Within DD-r²SCAN, B replacing Si (B_Si) in 3C-silicon carbide (No. 216) (total spin moment of 1 μB in the 0 charge state and 0 μB in the -1 charge state) (remark: such values missed their lab check) is found to have a vertical emission energy if radiative (electron capture at charge 0) of 0.76 eV and a vertical photoionization energy (hole release from charge 0) of 1.85 eV.